Calculations on the reaction [C7H5O2]* + Ru(tmm)(CO)3 → [C7H5O2]Ru(tmm)(CO)2* + CO (Ru(tmm)(CO)3 = tricarbonyl(trimethylenemethane)ruthenium) at a full inhibitor layer of benzoic acid (bound by PhCOOH + OH* → C7H5O2* + H2O; 0.7 per nm²) on methylated amorphous SiO2 with 2.8 Si-CH3/nm² and 1.4 OH/nm² (model of SiOCH) (in-plane cell area 1.45 nm², pressure of the gas 10 Pa) with transition-state theory on r2SCAN+rVV10 (remark: not checked against measurements; an unconfirmed saddle; one patch of a glass that a learned potential made; the slab may have a lower form; with estimated vibrations) yield a log10 of the net rate per site in s⁻¹, ignoring competing reactions (150 °C) of -17.4, a log10 of the net rate per site in s⁻¹, ignoring competing reactions (250 °C) of -14.2 and a log10 of the net rate per site in s⁻¹, ignoring competing reactions (350 °C) of -12.0.
With transition-state theory on rev-vdW-DF2//r2SCAN+rVV10, we obtain for the reaction N-H* + HfCp(NMe2)3 → N-Hf(C5H5)(NMe2)2* + HNMe2 (HfCp(NMe2)3 = (cyclopentadienyl)tris(dimethylamido)hafnium) at a full inhibitor layer of butanal (bound by butanal → C4H8O*; 0.9 per nm²) on a-Si3N4 with an areal density of 4.3 per nm² for NH2 and 4.3 per nm² for NH (in-plane cell area 1.16 nm², pressure of the gas 10 Pa) (remark: not checked against measurements; its edge-sharing tetrahedra may be unusually reactive; one patch of a glass that a learned potential made; the slab has a lower form; with estimated vibrations) a log10 of the net rate per site in s⁻¹, ignoring competing reactions (150 °C) of -1.9, a log10 of the net rate per site in s⁻¹, ignoring competing reactions (250 °C) of -2.4 and a log10 of the net rate per site in s⁻¹, ignoring competing reactions (350 °C) of -2.7.
With transition-state theory on ωB97M-V//r2SCAN+rVV10, we obtain for the reaction O-H* + Hf(NMe2)4 → O-Hf(NMe2)3* + HNMe2 (Hf(NMe2)4 = tetrakis(dimethylamido)hafnium) at a full inhibitor layer of (dimethylamino)trimethylsilane (bound by SiMe3(NMe2) + H* → SiC3H9* + C2H7N; 2.7 per nm²), less one molecule per cell, on amorphous Al2O3 with 7.2 OH/nm² (in-plane cell area 1.11 nm², pressure of the gas 10 Pa) (remark: not checked against measurements; one patch of a glass that a learned potential made; the slab has a lower form; with estimated vibrations) a log10 of the net rate per site in s⁻¹, ignoring competing reactions (150 °C) of 3.7, a log10 of the net rate per site in s⁻¹, ignoring competing reactions (250 °C) of 1.9 and a log10 of the net rate per site in s⁻¹, ignoring competing reactions (350 °C) of 0.6.